{"formula": "Y-substituted wurtzite AlN (33.3% cation-site substitution)", "case": "(0001) film, equibiaxial strain +2%, one SQS realization, cell contents Al32Y16N48", "xc": "r2SCAN", "remark": "the same calculation in r2SCAN+rVV10 missed its lab check", "ε∞,⊥": 5.17, "out-of-plane optical dielectric constant (parallel to c)": 5.25}
{"formula": "wurtzite AlN co-doped with In (12.5% of cation sites) and Gd (12.5% of cation sites)", "case": "unstressed, disorder represented by a single Al36In6Gd6N48 quasirandom cell", "xc": "r2SCAN+rVV10", "remark": "this method missed its lab check", "ε∞,⊥": 4.99, "out-of-plane optical dielectric constant (parallel to c)": 5.16}
{"formula": "wurtzite AlN co-doped with Mg (16.7% of cation sites) and Ge (16.7% of cation sites)", "case": "unstressed, disorder represented by a single Al32Mg8Ge8N48 quasirandom cell", "xc": "r2SCAN+rVV10", "remark": "this method missed its lab check", "ε∞,⊥": 4.44, "out-of-plane optical dielectric constant (parallel to c)": 4.62}
{"formula": "wurtzite AlN co-doped with Mg (8.33% of cation sites) and Ti (8.33% of cation sites)", "case": "(0001) film, equibiaxial strain 0%, one SQS realization, cell contents Al40Mg4Ti4N48", "xc": "PBEsol", "remark": "the same calculation in r2SCAN+rVV10 missed its lab check", "ε∞,⊥": 4.99, "out-of-plane optical dielectric constant (parallel to c)": 5.38}
{"formula": "wurtzite AlN with In on 8.33% of the cation sites and Y on 8.33% of the cation sites", "case": "stress-free, one quasi-random Al40In4Y4N48 cell", "xc": "PBEsol", "remark": "the same calculation in r2SCAN+rVV10 missed its lab check", "ε∞,⊥": 5.08, "out-of-plane optical dielectric constant (parallel to c)": 5.28}
{"formula": "Mg-substituted wurtzite ZnO (50% cation-site substitution)", "case": "(0001) film, equibiaxial strain -3%, one SQS realization, cell contents Zn24Mg24O48", "xc": "PBEsol", "remark": "the same calculation in r2SCAN+rVV10 missed its lab check", "ε∞,⊥": 3.73, "out-of-plane optical dielectric constant (parallel to c)": 3.87}
{"formula": "wurtzite AlN co-doped with Ca (16.7% of cation sites) and Hf (16.7% of cation sites)", "case": "(0001) film, equibiaxial strain -3%, one SQS realization, cell contents Al32Ca8Hf8N48", "xc": "PBEsol", "remark": "the same calculation in r2SCAN+rVV10 missed its lab check", "ε∞,⊥": 5.44, "out-of-plane optical dielectric constant (parallel to c)": 5.63}
{"formula": "wurtzite GaN co-doped with Be (4.17% of cation sites) and Sn (4.17% of cation sites)", "case": "unstressed, disorder represented by a single Ga44Be2Sn2N48 quasirandom cell", "xc": "HSE06", "remark": "the same calculation in r2SCAN+rVV10 missed its lab check", "ε∞,⊥": 5.14, "out-of-plane optical dielectric constant (parallel to c)": 5.29}
{"formula": "B-substituted wurtzite AlN (8.33% cation-site substitution)", "case": "(0001) film, equibiaxial strain +2%, one SQS realization, cell contents Al44B4N48", "xc": "LDA", "remark": "the same calculation in r2SCAN+rVV10 missed its lab check", "ε∞,⊥": 4.59, "out-of-plane optical dielectric constant (parallel to c)": 4.76}
{"formula": "wurtzite AlN co-doped with Ca (16.7% of cation sites) and Zr (16.7% of cation sites)", "case": "(0001) film, equibiaxial strain -2%, one SQS realization, cell contents Al32Ca8Zr8N48", "xc": "r2SCAN", "remark": "the same calculation in r2SCAN+rVV10 missed its lab check", "ε∞,⊥": 5.08, "out-of-plane optical dielectric constant (parallel to c)": 5.23}
{"formula": "wurtzite AlN with Mg on 12.5% of the cation sites and Zr on 12.5% of the cation sites, with the dopants filling whole columns along c", "case": "stress-free, Al36Mg6Zr6N48 cell", "xc": "PBEsol", "remark": "the same calculation in r2SCAN+rVV10 missed its lab check", "ε∞,⊥": 5.11, "out-of-plane optical dielectric constant (parallel to c)": 5.36}
{"formula": "Li-substituted wurtzite Zn0.67Mg0.33O, 8.33% on cation sites, with 4.17% of O sites vacant to compensate", "case": "unstressed, disorder represented by a single Zn28Mg16Li4O46 quasirandom cell", "xc": "PBEsol", "remark": "the same calculation in r2SCAN+rVV10 missed its lab check", "ε∞,⊥": 3.90, "out-of-plane optical dielectric constant (parallel to c)": 3.99}